Simulation summary

Q: What does HSE give for the (110) surface plane of nickel tungsten oxide NiWO₄ [P2/c] (7.1 Å film) (remark: not the ground state)?
A: The net magnetic moment is 0.33 μB per atom.